First-principles data

gas-phase reaction Ge(nPr)Cl3 → GeCl3 + nPr by PBE0-D3(BJ) -> bond dissociation enthalpy at 298 K 308.6 kJ/mol, reaction entropy at 298 K and 1 bar 194 J/(mol K)
5-layer stack of BN in Ab Bc Cb Ba Ac stacking, site letters run upward through the stack, cations lowercase and anions uppercase by r2SCAN+rVV10 -> spacing between the facing atomic planes of layers 1 and 2 (from the bottom) 3.278 Å, spacing between the facing atomic planes of layers 2 and 3 (from the bottom) 3.273 Å, spacing between the facing atomic planes of layers 3 and 4 (from the bottom) 3.261 Å, spacing between the facing atomic planes of layers 4 and 5 (from the bottom) 3.277 Å